| Formula | System | Functional | Remark | Result |
|---|---|---|---|---|
| Cl at an Al site of the [1-10] Σ9 (221) symmetric tilt grain boundary in NiAl with the CsCl structure | one segregated atom for every 0.74 nm² of boundary | r2SCAN meta-GGA | not checked against measurements; the cut leaves faces that lie above the crystal's plain ones | Rice-Wang change in the work of separation per solute atom (negative if embrittling) (solute at its most stable site on either fracture surface) -4.09 eV; change in the work of separation per area (solute at its most stable site on either fracture surface) -0.89 J/m²; free-surface segregation energy from a substitutional site in bulk NiAl (negative if bound) (solute at its most stable site on either fracture surface) -5.82 eV |
| Mg solute atom at the [001] symmetric tilt Σ5 (310) grain boundary in face-centred cubic Cu | one segregated atom for every 0.81 nm² of boundary | DFT (PBEsol) | only its sign in r2SCAN was checked against measurements | Rice-Wang change in the work of separation per solute atom (negative if embrittling) (solute at its most stable site on either fracture surface) -0.03 eV |
| substitutional Mn at the Ru site of the Σ5 (310)[001] symmetric tilt grain boundary in CsCl-type RuAl | one segregated atom for every 0.84 nm² of boundary | DFT (PBEsol) | not checked against measurements; the host has moments that may be an artifact | Rice-Wang change in the work of separation per solute atom (negative if embrittling) (solute at its most stable site on either fracture surface) -0.80 eV |
| N at the bcc Mo Σ5 (310)[001] symmetric tilt GB | one segregated atom for every 0.78 nm² of boundary | r2SCAN meta-GGA | only its sign was checked against measurements | Rice-Wang change in the work of separation per solute atom (negative if embrittling) (solute at its most stable site on either fracture surface) -0.95 eV; change in the work of separation per area (solute at its most stable site on either fracture surface) -0.19 J/m² |
| F at the coincidence interface of Ir(111) with two sheets of graphene | one solute atom per 0.83 nm², matched at 13:16 surface cells, rotated by 13.9°, graphene strained by -0.5% and -0.5% | rev-vdW-DF2 | the same calculation in r2SCAN missed its lab check; an idealized interface, with no sites tried inside the graphene | Rice-Wang change in the work of separation per solute atom (negative if embrittling) (solute on the Ir fracture surface) -0.80 eV |
| carbon at the coincidence-lattice interface between the (111) face of Rh and the (001) face of TiN | one impurity atom per 1.00 nm², near-coincidence match of 16:11 surface cells, in-plane rotation 4.3°, misfit accommodated by straining TiN 2.4% and -0.8% | r2SCAN meta-GGA | this method missed its lab check; an idealized interface, with no sites tried inside the TiN; the host has moments that may be an artifact | Rice-Wang change in the work of separation per solute atom (negative if embrittling) (solute on the Rh fracture surface) -0.26 eV; change in the work of separation per area (solute on the Rh fracture surface) -0.04 J/m² |
| Zr at the Cu/TaN coincidence phase boundary, (111) plane of Cu against the Ta-terminated (0001) plane of WC-type TaN | one impurity atom per 0.66 nm², near-coincidence match of 4:3 surface cells, in-plane rotation 30°, misfit accommodated by straining TaN -0.6% and -0.6% | RPBE | the same calculation in r2SCAN missed its lab check; an idealized interface, with no sites tried inside the TaN; the conductor would break within itself first | Rice-Wang change in the work of separation per solute atom (negative if embrittling) (solute on the Cu fracture surface) 0.38 eV |
| Al-doped Ru(0001)/bcc Ta(110) coincidence interface | solute coverage 1 atom per 0.76 nm², 6:5 coincidence cell, 19.5° rotation, Ta strained 0.2% and -1.8% | DFT (PBEsol) | the same calculation in r2SCAN missed its lab check; an idealized interface, with no sites tried inside the Ta; the conductor would break within itself first | Rice-Wang change in the work of separation per solute atom (negative if embrittling) (solute on the Ta fracture surface) 0.79 eV |
| Sn at the (11-21)[1-100] symmetric tilt grain boundary in hcp Ru | one solute atom per 0.84 nm² | r2SCAN meta-GGA | only its sign was checked against measurements; the host has moments that may be an artifact | Rice-Wang change in the work of separation per solute atom (negative if embrittling) (solute left where the cleavage finds it) -2.57 eV; change in the work of separation per area (solute left where the cleavage finds it) -0.49 J/m² |
| C in an interstitial site at the commensurate NiAl(110)/TaN(0001) interface, TaN in the WC-type structure with Ta termination | one impurity atom per 1.51 nm², near-coincidence match of 13:20 surface cells, in-plane rotation 16.1°, misfit accommodated by straining TaN 1.5% and -0.6% | RPBE | the same calculation in r2SCAN missed its lab check; an idealized interface, with no sites tried inside the TaN; a lower, rearranged form isn't counted; the conductor would break within itself first | Rice-Wang change in the work of separation per solute atom (negative if embrittling) (solute on the NiAl fracture surface) 1.00 eV |
| O at the Σ5 (001) twist grain boundary in fcc Ir | one segregated atom for every 0.74 nm² of boundary | RPBE | only its sign in r2SCAN was checked against measurements | Rice-Wang change in the work of separation per solute atom (negative if embrittling) (solute left where the cleavage finds it) -2.03 eV |
| interstitial N at the coincidence interface of C54 TiSi2(001) with bcc Ta(110) | one solute atom per 1.18 nm², matched at 6:15 surface cells, rotated by 10.7°, Ta strained by 1.6% and 0.2%, with a the shortest axis and c the longest | DFT (PBEsol) | the same calculation in r2SCAN missed its lab check; an idealized interface, with no sites tried inside the Ta; the conductor would break within itself first | Rice-Wang change in the work of separation per solute atom (negative if embrittling) (solute on the Ta fracture surface) -0.49 eV |